Computed values

[r2SCAN+D4] ZrRhBi (F-43m): E_form = -0.83 eV/atom
[r2SCAN+D4] C4O2N4S2 (C2/m): E_form = 0.02 eV/atom